Calculated properties

When RuCuAl4 (R-3m) is calculated with PBEsol+DMFT, the highest long-lived on-site d-electron moment in the paramagnetic (PM) phase is 0.070 μ_B, the largest instantaneous d-shell magnetic moment is 1.340 μ_B and the quasiparticle mass enhancement factor m*/mb is 1.052. We ran PBEsol+DMFT on Ti2Se3 (#167) and found that its highest long-lived on-site d-electron moment in the paramagnetic (PM) phase is 0.292 μ_B, its largest instantaneous d-shell magnetic moment is 1.556 μ_B and its quasiparticle mass enhancement factor m*/mb is 1.310. We ran PBEsol+DMFT on Hf2NiAg (Fm-3m) and found that its highest long-lived on-site d-electron moment in the paramagnetic (PM) phase is 0.125 μ_B, its largest instantaneous d-shell magnetic moment is 1.055 μ_B and its quasiparticle mass enhancement factor m*/mb is 1.104. We ran PBEsol+DMFT on ZrMoSi4C6 (Pmm2) and found that its highest long-lived on-site d-electron moment in the paramagnetic (PM) phase is 0.112 μ_B, its largest instantaneous d-shell magnetic moment is 1.720 μ_B and its quasiparticle mass enhancement factor m*/mb is 1.073. When VAu (Cmmm) is calculated with PBEsol+DMFT, the highest long-lived on-site d-electron moment in the paramagnetic (PM) phase is 0.843 μ_B, the largest instantaneous d-shell magnetic moment is 2.142 μ_B and the quasiparticle mass enhancement factor m*/mb is 1.720. We ran PBEsol+DMFT on VAu3 (#166) and found that its highest long-lived on-site d-electron moment in the paramagnetic (PM) phase is 3.312 μ_B and its largest instantaneous d-shell magnetic moment is 3.473 μ_B. When 3R-MoTe2 (#160) (-1.5% (0001) biaxial strain) is calculated with PBEsol+DMFT, the highest long-lived on-site d-electron moment in the paramagnetic (PM) phase is 0.000 μ_B and the largest instantaneous d-shell magnetic moment is 1.779 μ_B. We ran PBEsol+DMFT on La4Pd3O8 (#139) (+0.8% (001) biaxial strain) and found that its highest long-lived on-site d-electron moment in the paramagnetic (PM) phase is 0.240 μ_B, its largest instantaneous d-shell magnetic moment is 0.945 μ_B and its quasiparticle mass enhancement factor m*/mb is 1.859.